Q: What does r2SCAN on HSE06 geometries give for interstitial Rh in 4H-SiC (P63mc) (4H polytype, charge +2, spin 1/2, about Cs symmetry, nucleus: Si with 4 C at 1.87 to 1.90 Å, 4.02 Å from the atom with the most spin, mean of 2 alike) (remark: the isotropic part lacks core polarization)?
A: The A_iso(²⁹Si) is -13.2 MHz and the ²⁹Si anisotropic hyperfine parameter b (with A∥ = a + 2b) is -1.53 MHz.

Q: What does r2SCAN on HSE06 geometries give for a Cd-on-Si substitution (CdSi) in beta-trisilicon tetranitride (charge -1, spin 1/2, about Cs symmetry, nucleus: Si with 4 N at 1.73 to 1.74 Å, 3.3 Å from the atom with the most spin, mean of 2 alike) (remark: the isotropic part lacks core polarization)?
A: The A_iso(²⁹Si) is 3.09 MHz and the ²⁹Si anisotropic hyperfine parameter b (with A∥ = a + 2b) is -0.46 MHz.

Task: estimate the PBEsol on HSE06 geometries result for Pt on Si's site next to S on Si's site in diamond cubic Si (Fd-3m) (charge 0, spin 1, about C3v symmetry, nucleus: Si with 4 Si at 2.35 to 2.36 Å, 6.05 Å from the atom with the most spin, mean of 3 alike) (remark: the ground state is unsure; a mean over unlike nuclei or directions; not a gapped ground state in this method; sensitive to the k-mesh; rough, as it's sensitive to the k-mesh; the isotropic part lacks core polarization).
Answer: A_iso(²⁹Si) -4.21 MHz and ²⁹Si anisotropic hyperfine parameter b (with A∥ = a + 2b) -0.58 MHz

Q: What does r2SCAN on HSE06 geometries give for a Co-on-Si substitution (CoSi) in zinc blende SiGe (an ordered alloy, charge -1, spin 1, about Cs symmetry, nucleus: Si with 4 Ge at 2.39 to 2.41 Å, 3.92 Å from the atom with the most spin, mean of 2 alike) (remark: the isotropic part lacks core polarization)?
A: The A_iso(²⁹Si) is -8.67 MHz and the ²⁹Si anisotropic hyperfine parameter b (with A∥ = a + 2b) is -0.98 MHz.

Task: estimate the HSE06 result for N on O's site next to interstitial Na in alpha-quartz SiO2 (P3221) (charge +1, spin 1/2, about C1 symmetry, nucleus: Si with 3 O at 1.60 to 1.61 Å and 1 N at 1.73 Å, 1.73 Å from the atom with the most spin) (remark: the isotropic part lacks core polarization).
Answer: A_iso(²⁹Si) 35.5 MHz and ²⁹Si anisotropic hyperfine parameter b (with A∥ = a + 2b) -0.63 MHz

Q: What does r2SCAN on HSE06 geometries give for a F-on-O substitution complexed with a vacant O site (FO–VO) in hafnium orthosilicate (HfSiO4) (I41/amd) (charge -2, spin 1/2, about Cs symmetry, nucleus: Si with 4 O at 1.64 to 1.70 Å, 2.74 Å from the atom with the most spin) (remark: the isotropic part lacks core polarization)?
A: The A_iso(²⁹Si) is 6.84 MHz and the ²⁹Si anisotropic hyperfine parameter b (with A∥ = a + 2b) is 0.66 MHz.